Co(0001) (clean surface), surface Co atom (bonded to H and 9 Co; level with the adsorbate-free surface's top heavy atom; one of 3 alike) beside reacted EtSH (split into C2H5S (on Co) and H (on Co)), coverage 1.19 per nm² by PBEsol ΔSCF on r2SCAN+rVV10 geometries (remark: its lab check passed, but had no case like this; other products may be lower; about the mean of a spin-split line) => Co 2p3/2 core-level shift with respect to the substrate line -0.17 eV
Si-terminated bare CoSi₂(111) surface (outermost trilayer Si-Co-Si), surface Co atom (bonded to 7 Si, and to C of the adsorbate; 0.4 Å below the adsorbate-free surface's top heavy atom) beside reacted CF3 (split into CF2 (on Co and Si) and F (on Si)), coverage 0.91 per nm² by RPBE ΔSCF on r2SCAN+rVV10 geometries (remark: its lab check passed, but had no case like this; other products may be lower) => Co 2p3/2 core-level shift with respect to the substrate line -0.04 eV